{"formula": "CrVNbN₃", "sg": "I4mm", "xc": "SevenNet-0 (machine-learned potential)", "remark": "doubtful: it relaxed to a cell whose proportions differ from the given one's by over 8%", "shear modulus (Hill average) [GPa]": 69.48, "Young's modulus (Hill average) [GPa]": 192.1, "elastic constant C11 [GPa]": 391.3, "elastic constant C12 [GPa]": 251.2, "elastic constant C13 [GPa]": 219.7, "elastic constant C33 [GPa]": 311.8}
{"formula": "Co2PtPdSi2", "sg": "P-4m2", "xc": "PET-OMat-S (machine-learned potential)", "shear modulus (Hill average) [GPa]": 59.89, "Young's modulus (Hill average) [GPa]": 161.5, "elastic constant C11 [GPa]": 253.4, "elastic constant C12 [GPa]": 169.6, "elastic constant C13 [GPa]": 109.6, "elastic constant C33 [GPa]": 314.1}
{"formula": "Cd₆STe₅", "sg": "P3m1", "xc": "PET-MAD-S 1.6 (machine-learned potential)", "shear modulus (Hill average) [GPa]": 9.70, "Young's modulus (Hill average) [GPa]": 26.89, "elastic constant C11 [GPa]": 51.90, "elastic constant C12 [GPa]": 33.54, "elastic constant C13 [GPa]": 29.88, "elastic constant C33 [GPa]": 66.12}
{"formula": "Mo3Si2", "sg": "P4/mbm", "xc": "PET-OMat-S (machine-learned potential)", "shear modulus (Hill average) [GPa]": 69.05, "Young's modulus (Hill average) [GPa]": 187.1, "elastic constant C11 [GPa]": 279.1, "elastic constant C12 [GPa]": 199.5, "elastic constant C13 [GPa]": 171.7, "elastic constant C33 [GPa]": 292.4}
{"formula": "Ba3Al2O6", "sg": "I4/mmm", "xc": "MACE-MPA-0 (machine-learned potential)", "shear modulus (Hill average) [GPa]": 49.41, "Young's modulus (Hill average) [GPa]": 127.0, "elastic constant C11 [GPa]": 143.7, "elastic constant C12 [GPa]": 107.1, "elastic constant C13 [GPa]": 54.78, "elastic constant C33 [GPa]": 170.1}
{"formula": "LaCdPS", "sg": "R3̄m", "xc": "SevenNet-0 (machine-learned potential)", "shear modulus (Hill average) [GPa]": 21.53, "Young's modulus (Hill average) [GPa]": 58.35, "elastic constant C11 [GPa]": 103.5, "elastic constant C12 [GPa]": 65.30, "elastic constant C13 [GPa]": 51.00, "elastic constant C33 [GPa]": 76.77}
{"formula": "Ba₅Sb₂OSe", "sg": "P4/mmm", "xc": "MACE-MPA-0 (machine-learned potential)", "shear modulus (Hill average) [GPa]": 18.69, "Young's modulus (Hill average) [GPa]": 47.01, "elastic constant C11 [GPa]": 61.55, "elastic constant C12 [GPa]": 16.83, "elastic constant C13 [GPa]": 17.48, "elastic constant C33 [GPa]": 63.94}
{"formula": "Ti₆Co₅Pd", "sg": "Immm", "xc": "MACE-MPA-0 (machine-learned potential)", "shear modulus (Hill average) [GPa]": 28.96, "Young's modulus (Hill average) [GPa]": 81.87, "Poisson's ratio (Hill average)": 0.413, "longitudinal speed of sound in a polycrystal [km/s]": 5.313, "transverse speed of sound in a polycrystal [km/s]": 2.043, "elastic Debye temperature [K]": 288.1}
{"formula": "In₃AlO", "sg": "Pm3̄m", "case": "on the lattice of Sc3AlO", "xc": "MACE-MPA-0 (machine-learned potential)", "shear modulus (Hill average) [GPa]": 42.71, "Young's modulus (Hill average) [GPa]": 86.91, "elastic constant C11 [GPa]": 126.0, "elastic constant C12 [GPa]": -17.99, "elastic constant C44 [GPa]": 29.68, "Poisson's ratio (Hill average)": 0.017}
{"formula": "Co₂PtPd₈", "sg": "C2/m", "xc": "MACE-MPA-0 (machine-learned potential)", "shear modulus (Hill average) [GPa]": 62.31, "Young's modulus (Hill average) [GPa]": 166.9, "Poisson's ratio (Hill average)": 0.340, "longitudinal speed of sound in a polycrystal [km/s]": 4.638, "transverse speed of sound in a polycrystal [km/s]": 2.285, "elastic Debye temperature [K]": 311.6}
{"formula": "ScAu₆Bi", "sg": "P4/mmm", "xc": "SevenNet-l3i5 (machine-learned potential)", "remark": "doubtful: it relaxed to a cell whose proportions differ from the given one's by over 8%", "shear modulus (Hill average) [GPa]": 12.76, "Young's modulus (Hill average) [GPa]": 36.68, "elastic constant C11 [GPa]": 107.9, "elastic constant C12 [GPa]": 89.71, "elastic constant C13 [GPa]": 91.32, "elastic constant C33 [GPa]": 114.7}
{"formula": "Co6PtNi", "sg": "Pmm2", "xc": "MACE-MPA-0 (machine-learned potential)", "shear modulus (Hill average) [GPa]": 93.02, "Young's modulus (Hill average) [GPa]": 242.9, "Poisson's ratio (Hill average)": 0.305, "longitudinal speed of sound in a polycrystal [km/s]": 5.538, "transverse speed of sound in a polycrystal [km/s]": 2.931, "elastic Debye temperature [K]": 430.3}